ilmenite-type SnZnO3, -3% uniaxial strain along [0001] / HSE / CBM effective mass 0.24 m0
HfPbN2 (space group P4/nmm, #129) / LDA / CBM effective mass 0.21 m0
ScSb3Se4Te2 (space group Cm, #8), -2% uniaxial strain along [010] / rev-vdW-DF2 / CBM effective mass 0.28 m0
Cs6OSe2 (space group P-3m1, #164), on the lattice of Rb6OSe2 / HSE / CBM effective mass 0.46 m0
C16H14IN3S2 (space group P1, #1), at 4.5 GPa / rVV10 (remark: doubtful: the cell isn't fully relaxed) / CBM effective mass 2.44 m0
Cu2SiSe3 (space group Cmc21, #36) / MVS / CBM effective mass 0.51 m0
TiSr2O3F2 (space group P4/nmm, #129) / HSE / CBM effective mass 0.85 m0
Zn4KAs3 (space group P4/mmm, #123) / r²SCAN / CBM effective mass 0.22 m0
GaScY2N4 (space group C2, #5) / r²SCAN / CBM effective mass 0.28 m0
LiGaSe2 (space group I-42d) / r²SCAN / CBM effective mass 0.28 m0
Pb5Te2I6 (space group C2/m, #12) / SCAN / CBM effective mass 0.47 m0
C22H12N2O2S (space group P-1) / HSE06+D3(BJ) (remark: doubtful) / CBM effective mass 5.26 m0
C4H5N3O2 (space group P1, #1) / LDA (remark: doubtful) / CBM effective mass 2.82 m0
Al3Ga4Sb4As3 (space group Imm2, #44) / GGA-PBEsol / CBM effective mass 0.04 m0
Sb2SeO6 (space group Ccce) / LDA / CBM effective mass 0.58 m0
Ge2PbCl7F (space group Cm), on the lattice of Ge2SnCl7F / LDA / CBM effective mass 0.87 m0
C6H8N2O2 (space group P21/c, #14), +1.2% biaxial strain in the (001) plane / rVV10 / CBM effective mass 2.52 m0
VGaO4 (space group I41/amd, #141) / MS2 (remark: doubtful) / CBM effective mass 1.95 m0
RbMgCuTe2 (space group I-4m2), +3% uniaxial strain along [110] / LDA / CBM effective mass 0.15 m0
SrS (space group Pm-3m), at 1.5 GPa / LDA / CBM effective mass 0.33 m0
C8H20AuF6N4P (space group C2/m, #12) / rVV10 (remark: doubtful) / CBM effective mass 1.81 m0
SO3 (space group P-421c, #114), at 3 GPa / N12 / CBM effective mass 0.86 m0
CSe2 (space group P42/mnm, #136), +1.5% shear strain between [110] and [001] / r²SCAN+D3(BJ) / CBM effective mass 1.13 m0
InAlCl6 (space group C2/c, #15) / r²SCAN+D3(BJ) / CBM effective mass 0.92 m0